Computed values

| formula | space group | case | theory | remark | formation energy [eV] |
|---|---|---|---|---|---|
| Ba2Zn3Ga4Sn intermetallic | P-4m2, tetragonal | neutral interstitial Ba, 30-atom cell, from the pure elements | GGA-PBEsol | - | 2.44 |
| SnPt2S2Se4 | C2/m, monoclinic | neutral antisite Pt on the S sublattice, 27-atom cell, from the pure elements | vdW-DF-cx | doubtful: it includes the strain energy of another functional's geometry | 2.10 |
| RhPd12Ag3 intermetallic | P4/mmm, tetragonal | neutral Ag vacancy (site 1 of 2), 32-atom cell, from the pure elements | r²SCAN | - | 1.56 |
| LiAgAl2Se4 | I-42m | neutral Ag-on-Al antisite, 40-atom cell, from the pure elements | GGA-PBEsol | - | 3.22 |
| Zr6PtIn intermetallic | Pm-3, cubic | neutral Pt vacancy, 32-atom cell, from the pure elements | r2SCAN+SOC | doubtful: it includes the strain energy of another functional's geometry | 5.07 |
| La5Pb3Se | P63/mcm | neutral Se-on-Pb antisite, 36-atom cell, from the pure elements | rev-vdW-DF2 | doubtful: it includes the strain energy of another functional's geometry | -1.68 |
| Sc4Sb3Te | Cmmm, orthorhombic | neutral B interstitial, 32-atom cell, from the pure elements | r2SCAN+SOC | doubtful: it includes the strain energy of another functional's geometry | 2.64 |
| vanadium gallium silicide V5Ga2Si | Fmmm, orthorhombic | neutral Si vacancy, 32-atom cell, from the pure elements | LDA | doubtful: it includes the strain energy of another functional's geometry | 5.06 |
| ordered Sn0.125Ge0.6875Si0.1875 | Pm, monoclinic | neutral antisite Si on the Ge sublattice (site 5 of 11), 32-atom cell, from the pure elements | r2SCAN+SOC | doubtful: it includes the strain energy of another functional's geometry | 0.15 |
| KLaGeSe4 | P21 | neutral Se vacancy (site 1 of 4), 28-atom cell, from the pure elements | PET-MAD-S 1.6+D3(BJ) (machine-learned potential) | - | 1.88 |
| cesium potassium silver antimonide CsKAgSb | Ama2, orthorhombic | neutral K vacancy, 32-atom cell, from the pure elements | MS0 | doubtful: it includes the strain energy of another functional's geometry | 1.43 |
| YZnGa5 intermetallic | P4/mmm, tetragonal | neutral Ga vacancy (11-fold site), 28-atom cell, from the pure elements | PET-OMAD-S (machine-learned potential) | - | 0.44 |
| lanthanum gallium selenide LaGaSe2 | Pmc2_1, orthorhombic | neutral antisite Ga on the La sublattice, 32-atom cell, from the pure elements | r²SCAN | - | 5.86 |
| Rb2VCl5Br | I4mm, tetragonal | neutral Br vacancy, 36-atom cell, from the pure elements | GGA-PBEsol | - | 0.83 |
| Ti2Ta4Nb | P-1 | neutral Ta-on-Ti antisite, 35-atom cell, from the pure elements | GGA-PBEsol | - | -0.01 |
| lanthanum indium carbide La9In3C2 | P-3m1, trigonal | neutral In vacancy (site 2 of 2), 28-atom cell, from the pure elements | HSE | doubtful: it includes the strain energy of another functional's geometry | 2.95 |
| K3Nb2BiO9 | P-3m1 | neutral Nb vacancy, 30-atom cell, from the pure elements | GGA-PBEsol | - | 17.03 |
| Ca2Pt3AuGe4 | P-4m2 | neutral B interstitial, 30-atom cell, from the pure elements | LDA | doubtful: it includes the strain energy of another functional's geometry | 1.79 |
| Pt2Pd8Bi intermetallic | P-1, triclinic | neutral Pd vacancy (site 3 of 4), 33-atom cell, from the pure elements | r²SCAN | - | 0.76 |
| V2Rh9Al | P4/mmm | neutral V vacancy, 48-atom cell, from the pure elements | PET-OMat-S (machine-learned potential) | - | 3.51 |
| Cs2Al2P2O9 | P-1 | neutral P vacancy, 45-atom cell, from the pure elements | r²SCAN | - | 12.77 |
| ordered TiCl1.5I1.5 | Amm2, orthorhombic | neutral antisite Cl on the I sublattice (site 1 of 2), 32-atom cell, from the pure elements | LDA | doubtful: it includes the strain energy of another functional's geometry | -0.79 |
| niobium gallium nitride Nb2GaN | P6_3/mmc, hexagonal | neutral B interstitial, 32-atom cell, from the pure elements | r²SCAN | doubtful: it relaxed to a cell whose proportions differ from the given one's by over 8% | 2.70 |
| indium bismuth selenide InBi4Se7 | P-3m1, trigonal | neutral Se vacancy (site 2 of 4), 36-atom cell, from the pure elements | r2SCAN+D3(BJ) | - | 1.29 |